First-principles data

Q: What does hybrid DFT (HSE06) give for a single Nb-for-Mo substitution in a freestanding 2H-MoS2 monolayer strained in plane to εxx = εyy = −2% (remark: not checked against measurements)?
A: The formation energy of the neutral defect, referenced to bcc Nb and bcc Mo is -0.09 eV.

Q: What does rev-vdW-DF2 give for Ru on W's site beside a vacancy of S in free-standing monolayer 2H-WS2 (remark: a lower bound, as the guest's own compounds aren't counted; not checked against measurements)?
A: The E^f[D^0] at the W-rich limit, with hcp Ru as the Ru reservoir is 2.96 eV and the E^f[D^0] at the S-rich limit, with hcp Ru as the Ru reservoir is 1.72 eV.

Q: What does r²SCAN+rVV10 give for substitutional defect Pt_Te in an unsupported 2H-MoTe2 sheet one monolayer thick (remark: a lower bound, as the guest's own compounds aren't counted; not checked against measurements)?
A: The neutral defect formation energy (Mo-rich, Pt from fcc Pt) is 2.09 eV and the neutral defect formation energy (Te-rich, Pt from fcc Pt) is 2.42 eV.

Task: estimate the hybrid DFT (HSE06) result for Cu substituting for N in free-standing single-layer h-BN (remark: a lower bound, as the guest's own compounds aren't counted; not checked against measurements).
Answer: neutral defect formation energy (B-rich, Cu from fcc Cu) 6.11 eV and neutral defect formation energy (N-rich, Cu from fcc Cu) 8.78 eV

Q: What does rev-vdW-DF2 give for substitutional Se at the W site in a freestanding 2H-WSe2 monolayer under a tensile biaxial strain of 4% (remark: not checked against measurements)?
A: The formation energy when neutral (from solid Se and bcc W) is 3.40 eV, the defect formation energy in the neutral charge state, W-rich limit is 4.08 eV and the defect formation energy in the neutral charge state, Se-rich limit is 2.05 eV.

Q: What does r²SCAN+rVV10 give for nickel adatom on a free-standing trigonal-prismatic (2H) MoSe2 monolayer (remark: not checked against measurements)?
A: The E^f[D^0] with fcc Ni as the Ni reservoir is 2.00 eV.